First-principles data

Nb<sub>5</sub>Si<sub>3</sub> (pentaniobium trisilicide) (I4/mcm) (-1.5% uniaxial strain along [100]) was studied in HISS, where its calculated bandgap energy equals 0.00 eV. In the lab, unstrained Nb5Si3 (I4/mcm) shows a band gap of 0 eV (metallic, no gap).

CrTi<sub>5</sub> (Cmmm) (+1.5% shear strain between [001] and [010]) was studied in WC, where its calculated bandgap energy equals 0.00 eV.

Within HSE06, Te<sub>4</sub>Zr<sub>3</sub> (R-3m) is found to have a calculated bandgap energy of 0.00 eV.

Within PBEsol, Al<sub>5</sub>Co<sub>2</sub>IrNi<sub>2</sub> (R3m) is found to have a calculated bandgap energy of 0.00 eV.

Bi<sub>2</sub>FeNiZr<sub>4</sub> (Pm) was studied in HSE06, where its calculated bandgap energy equals 0.00 eV.

Within MS1, C14 Laves phase Cr<sub>2</sub>Ti (-3% biaxial strain in the (0001) plane) is found to have a calculated bandgap energy of 0.00 eV.

In2Au4SbBi (Fmmm) was studied in rMS-RPBEl, where its calculated bandgap energy equals 0.00 eV.

C<sub>10</sub>H<sub>4</sub>O<sub>2</sub>Se<sub>4</sub> (P-1) (on the lattice of C10H4O2S4) was studied in rVV10, where its calculated bandgap energy equals 0.15 eV.

Within DD-RSH-CAM, Na<sub>2</sub>Se<sub>4</sub>SnZn (I-42m) is found to have a calculated bandgap energy of 2.65 eV.

AgCu<sub>2</sub>Rh (Pmm2) was studied in r2SCAN+SOC, where its calculated bandgap energy equals 0.00 eV.

Within HSE06+D3(BJ), C<sub>18</sub>H<sub>18</sub>Br<sub>2</sub>N<sub>2</sub>O<sub>2</sub> (P-1) (at 2 GPa) is found to have a calculated bandgap energy of 4.26 eV.

Ag<sub>3</sub>Mo<sub>5</sub> (Cmm2) was studied in r2SCAN, where its calculated bandgap energy equals 0.00 eV.